Computed values

With AM05, we obtain for Ag1 Au1 Cu1 S2 (space group No. 123) (superlattice period 1 + 1) a near-Fermi-level density of states (DOS, window half-width ≈ 0.4 eV) of 0.213 states/eV per atom.

With WC, we obtain for Au1 Bi1 Ca1 (space group No. 186) a near-Fermi-level density of states (DOS, window half-width ≈ 0.4 eV) of 0.243 states/eV per atom.

With HSE06, we obtain for Cu2 Ni3 Pt3 Rh2 Ta2 (space group No. 160) (superlattice period 1 + 1) a near-Fermi-level density of states (DOS, window half-width ≈ 0.4 eV) of 0.563 states/eV per atom.

Calculations on Bi1 Lu1 O2 Y1 (space group No. 67) (superlattice period 2 + 2) with HSE06 yield a near-Fermi-level density of states (DOS, window half-width ≈ 0.4 eV) of 0.078 states/eV per atom.

Calculations on In2 Ru4 Ta1 W1 (space group No. 166) (superlattice period 1 + 1) with r²SCAN yield a near-Fermi-level density of states (DOS, window half-width ≈ 0.4 eV) of 0.818 states/eV per atom.

With MS2, we obtain for Ir2GaSn (space group P-6m2) a near-Fermi-level density of states (DOS, window half-width ≈ 0.4 eV) of 0.462 states/eV per atom.

With PBEsol, we obtain for Ba1 Ga1 Pt1 Sn2 (space group No. 107) a near-Fermi-level density of states (DOS, window half-width ≈ 0.4 eV) of 0.371 states/eV per atom.

Calculations on Pt1 Te1 (space group No. 194) with LDA yield a near-Fermi-level density of states (DOS, window half-width ≈ 0.4 eV) of 0.556 states/eV per atom.

Calculations on Pt3 Ta2 Zn3 (space group No. 26) (superlattice period 2 + 2) with HISS yield a near-Fermi-level density of states (DOS, window half-width ≈ 0.4 eV) of 0.393 states/eV per atom.

Calculations on IrSn4 (space group Ccce) with HSE06 yield a near-Fermi-level density of states (DOS, window half-width ≈ 0.4 eV) of 0.301 states/eV per atom.

With PBEsol, we obtain for Ba4 Pd1 Pt1 Sr6 (space group No. 59) (superlattice period 2 + 2) a near-Fermi-level density of states (DOS, window half-width ≈ 0.4 eV) of 1.023 states/eV per atom.

Calculations on Mo2CoNi (space group I4/mmm) with SCAN+rVV10 yield a near-Fermi-level density of states (DOS, window half-width ≈ 0.4 eV) of 0.646 states/eV per atom, a spin polarization P close to the Fermi level of 27.74 % and a largest local spin magnetic moment μ_spin of 1.315 μB.

With r²SCAN, we obtain for B1 C1 W1 (space group No. 10) (superlattice period 1 + 1) a near-Fermi-level density of states (DOS, window half-width ≈ 0.4 eV) of 0.289 states/eV per atom.

Calculations on Ca1 Ge1 N1 (space group No. 129) with r²SCAN yield a near-Fermi-level density of states (DOS, window half-width ≈ 0.4 eV) of 0.158 states/eV per atom, a Hill-averaged shear modulus G_H of 56.71 GPa, a Young's modulus E in the Hill approximation of 140.4 GPa, an elastic tensor component C11 of 132.7 GPa, an elastic tensor component C12 of 62.70 GPa and an elastic tensor component C13 of 37.29 GPa.

Calculations on Ga2 Nb2 Ta1 W1 (space group No. 99) (superlattice period 2 + 2) with PBEsol yield a near-Fermi-level density of states (DOS, window half-width ≈ 0.4 eV) of 0.683 states/eV per atom.

Calculations on Ba2 Cu3 Mg1 P2 Sb2 (space group No. 25) (superlattice period 1 + 1) with PBEsol yield a near-Fermi-level density of states (DOS, window half-width ≈ 0.4 eV) of 0.202 states/eV per atom.

Calculations on Co2 In1 S2 (space group No. 139) with LDA yield a near-Fermi-level density of states (DOS, window half-width ≈ 0.4 eV) of 0.853 states/eV per atom, a spin polarization P close to the Fermi level of 9.08 % and a largest local spin magnetic moment μ_spin of 0.604 μB.

With PBEsol, we obtain for Co1 Mn6 Ni1 (space group No. 187) (superlattice period 1 + 1) a near-Fermi-level density of states (DOS, window half-width ≈ 0.4 eV) of 1.360 states/eV per atom, a spin polarization P close to the Fermi level of 0.43 % and a largest local spin magnetic moment μ_spin of 0.140 μB.

With PBEsol, we obtain for TaAl2 (space group Pnma) a near-Fermi-level density of states (DOS, window half-width ≈ 0.4 eV) of 0.403 states/eV per atom.

With PBEsol, we obtain for Zr2GaC (space group R3m) a near-Fermi-level density of states (DOS, window half-width ≈ 0.4 eV) of 0.475 states/eV per atom.

Calculations on Cr3 Fe3 N2 (space group No. 150) (superlattice period 1 + 1) with r²SCAN yield a near-Fermi-level density of states (DOS, window half-width ≈ 0.4 eV) of 0.786 states/eV per atom, a spin polarization P close to the Fermi level of 8.73 % and a largest local spin magnetic moment μ_spin of 2.828 μB.

Calculations on Se4 V1 Zn2 (space group No. 82) with AM05 yield a near-Fermi-level density of states (DOS, window half-width ≈ 0.4 eV) of 0.330 states/eV per atom, a spin polarization P close to the Fermi level of 89.78 % and a largest local spin magnetic moment μ_spin of 1.041 μB.

With r²SCAN+rVV10, we obtain for ordered Pd2Al1.5Ga1.5 (space group No. 10) (superlattice period 1 + 1) a near-Fermi-level density of states (DOS, window half-width ≈ 0.4 eV) of 0.228 states/eV per atom.

With LDA, we obtain for TiZrSSe3 (space group Pm) a near-Fermi-level density of states (DOS, window half-width ≈ 0.4 eV) of 0.280 states/eV per atom.